We ran LDA on a (001)-oriented surface of B1 InN (9.3-Å-thick slab) (remark: doubtful) and found that its WF is 4.65 eV.

We ran PBE on a (110)-oriented surface of tetragonal TaRu2Al in P4/mmm (6.5-Å-thick slab) and found that its WF is 4.66 eV.

We ran PBEsol on Cd substituting for Ga (next to 1 Ga and 3 Te) in a sheet of Ga2TeSe (12.5% Cd) (remark: doubtful) and found that its WF is 5.49 eV.

We ran RPBE on a Se substitutional on I in a sheet of Sc2PCl2I (site fraction 1/4) (remark: doubtful) and found that its WF is 4.94 eV.

When a (001)-oriented surface of orthorhombic CoWP in Pnma (10.0-Å-thick slab) is calculated with PBEsol, the WF is 4.39 eV.

We ran PBE on a (10-10)-oriented surface of L11 PtCu in R-3m (6.3-Å-thick slab) and found that its WF is 5.13 eV.

We ran PBEsol on the (11-20) surface of BaSn5 in P6/mmm (10.7 Å film) and found that its WF is 3.86 eV.

When a (110)-oriented surface of B2 TiZn (6.6-Å-thick slab) is calculated with PBE, the WF is 4.35 eV.

When a (100)-oriented surface of orthorhombic ordered Ga0.5Al0.5 in Aem2 (4.6-Å-thick slab) is calculated with PBEsol, the WF is 4.43 eV.

When the (110) surface of Hf6C5 in C2/m (9.4 Å film) is calculated with PBEsol, the WF is 2.41 eV.

We ran LDA on a (001)-oriented surface of cuprostibite (Cu2Sb) (6.2-Å-thick slab) and found that its WF is 5.07 eV.

When a (111)-oriented surface of fluorite-type PtAl2 in Fm-3m (13.6-Å-thick slab) is calculated with revPBE, the WF is 3.91 eV.